Calculated properties

DFT (PBEsol) gives CoFeTa4 in I422 (strained +4.5% in shear between [110] and [001]) a D(E) averaged from about 0.2 eV below to about 0.2 eV above E_F of 0.992 states/eV per atom, a strain energy E_s of 6.341 meV atom⁻¹ and a tangential stress of 3.030 GPa.